Computed values

Compound, Symmetry, Case, Method, Remark, Result
CaNbO3(10-11) surface, "R3c, no. 161", terminated by O over Ca, DFT (r2SCAN), -, electron work function 1.78 eV
TlLuTe2, R-3m, Mg on Lu's site, r2SCAN+rVV10 with HSE06 band edges, "Its formation energy is below zero at every Fermi level, so either the crystal takes up this defect in bulk, or a competing phase that would limit it isn't listed", transition level ε(0/−) measured from the VBM 0.01 eV; transition level ε(0/−) measured down from the CBM 0.95 eV
SrRhSi2, P21/m, "(001) surface, ending in Si over Sr", DFT (r2SCAN), -, electron work function 3.16 eV
Mg2TaN3(1 1 0) surface, "Cmc21, no. 36", terminated by N over MgTaN, DFT (r2SCAN), -, E − E_VBM of occupied surface states 0.29 eV; unoccupied surface-state position below the conduction band edge 1.64 eV; directionally averaged tensile surface stress 1.1 N/m
Cu2ZnGeTe4, I-4, "Gd on Cu's site, site 2c at 0 0.5 0.25", r2SCAN+rVV10 with HSE06 band edges, further charges may be stable; 4f levels left out, transition level ε(2+/0) measured from the VBM 0.12 eV; transition level ε(2+/0) measured down from the CBM 0.43 eV
MgNi2O4(1 0 1) surface, "I41/a, no. 88", terminated by a half-occupied layer of Ni over Mg, DFT (r2SCAN), -, surface formation energy 1.67 J/m2
chalcopyrite Ga0.5Al0.5As, -, vanadium on the gallium site, r2SCAN with HSE06 band edges, -, unpaired-electron count n_unp at a net charge of 0 2; unpaired-electron count n_unp at a net charge of -1 3
(H3O)2ZrF6, C2/c, "(11-2) surface, ending in F over H", r2SCAN+rVV10, -, directionally averaged tensile surface stress 0.3 N/m
H-phase Ti2AlC(0001) surface, -, terminated by Ti over C, DFT (r2SCAN), -, electron work function 4.73 eV
CaV2O6, "C2/m, no. 12", "hydrogen interstitial, at the defect's most favorable μ limit", r2SCAN with HSE06 band edges, -, "formation energy (charge +1, Fermi level at VBM) -2.55 eV; formation energy (charge 0, Fermi level at VBM) 0.42 eV"
Ba3Au4Ga4(1 0 0) surface, "Immm, no. 71", terminated by Ba3Au4Ga4 over Ba3Au4Ga4, DFT (r2SCAN), -, surface formation energy 0.73 J/m2
orthorhombic ZnGeN2(0 1 0) surface, "Pna21, no. 33", terminated by N over ZnGe, DFT (r2SCAN), -, outward shift δz of outer N atoms with respect to mid-slab 0.07 Å
La3SbS6(0 1 0) surface, "Cmc21, no. 36", "terminated by Sb over 2 S, S and 3 La", r2SCAN+rVV10, -, outward shift δz of outer Sb atoms with respect to mid-slab -1.34 Å
ordered Ga0.5Al0.5Sb, "I-42d, no. 122", "oxygen on the antimony site, at the defect's most favorable μ limit", r2SCAN+rVV10 with HSE06 band edges, further charges may be stable, formation energy for E_F in the middle of the band gap 3.08 eV
Cu2O, Pn-3m, "La migration by the interstitial mechanism, cuprite, charge +3", hybrid DFT (HSE06), "The lowest form's or the saddle's largest moves, in the smaller cell and then in HSE06, add up to over 0.8 Å, so HSE06's value is less sure", migration barrier for 3D diffusion 0.29 eV
PbxAg1−xTe (x = 0.933), "Fm-3m, no. 225", random solid solution, r2SCAN+rVV10, -, formation energy from the elements -0.44 eV/atom
L12 TiIr3(1 1 0) surface, "Pm-3m, no. 221", terminated by a half-occupied layer of Ir over TiIr, DFT (r2SCAN), -, outward shift δz of outer Ir atoms with respect to mid-slab -0.16 Å
LuTa3O9(1 0 -1) surface, "P21/m, no. 11", "terminated by 2 O over Lu and O, from the bulk band edges", DFT (r2SCAN), -, VBM depth below vacuum 6.49 eV
Sr3O2(AsO4), "Cmc21, no. 36", "(0 1 0)-oriented surface, terminated by 2 O over O, As and 3 Sr, from the bulk band edges", hybrid DFT (HSE06), -, electron affinity (EA) 4.60 eV
beta-HfMo2O8, -, molybdenum-on-hafnium antisite, r2SCAN with HSE06 band edges, further charges may be stable, "PL FWHM (300 K, hole capture, initial charge +1) 0.59 eV"
half-Heusler MgNiBi(1 1 0) surface, -, terminated by MgNiBi over MgNiBi, DFT (r2SCAN), -, electron work function 4.21 eV
monoclinic ZrO2, -, "interstitial tungsten diffusion, q = +2", hybrid DFT (HSE06), -, migration barrier E_m in the [1 0 1] direction 3.20 eV
monoclinic Ga2O3, -, zirconium–oxygen defect pair (Zr_Ga–O_i), hybrid DFT (HSE06), shallow levels aren't counted, highest stable charge state 2 e; lowest stable q -1 e
Ti3Sn7O20, "Cmmm, no. 65", native oxygen interstitial, r2SCAN with HSE06 band edges, further charges may be stable, transition level ε(0/2−) measured from the VBM 2.54 eV; transition level ε(0/2−) measured down from the CBM 1.16 eV